Simulation summary

1. orthorhombic ReTb₂B₆ (Pbam): r2SCAN ρλ along the worst axis 111 ×10⁻¹⁶ Ω m²
2. tetragonal Ni₂UB₂C (I4/mmm): r2SCAN ρλ along the worst axis 15.6 ×10⁻¹⁶ Ω m²
3. monoclinic Ni₂TaSe₆ (C2/m): r2SCAN+rVV10 ρλ along the worst axis 77.1 ×10⁻¹⁶ Ω m², spin polarization of the current 38 %
4. Zr3Ni (Cmcm): r2SCAN ρλ along the worst axis 22.4 ×10⁻¹⁶ Ω m²
5. monoclinic AuIr₂La₆Te₃ (C2/m): r2SCAN+rVV10 ρλ along the worst axis 33.6 ×10⁻¹⁶ Ω m²
6. monoclinic AuPdV (C2/c): r2SCAN ρλ along the worst axis 32.5 ×10⁻¹⁶ Ω m²
7. orthorhombic Mo₅V₆Sb (Immm): r2SCAN ρλ along the worst axis 20.5 ×10⁻¹⁶ Ω m²
8. monoclinic ZnAu₃Mn (P2₁/m): r2SCAN ρλ along the worst axis 25.1 ×10⁻¹⁶ Ω m²
9. BaNi2Ge2 (Pnma): r2SCAN ρλ along the worst axis 46.0 ×10⁻¹⁶ Ω m²
10. orthorhombic In₂Mg₅Sc (Amm2): r2SCAN ρλ along the worst axis 17.7 ×10⁻¹⁶ Ω m²
11. tetragonal GaPtHf₄ (P4/mcc): r2SCAN ρλ along the worst axis 20.0 ×10⁻¹⁶ Ω m², spin polarization of the current 6 %
12. hexagonal Sn₃Rh₆SrSi (P-6m2): r2SCAN ρλ along the worst axis 25.2 ×10⁻¹⁶ Ω m²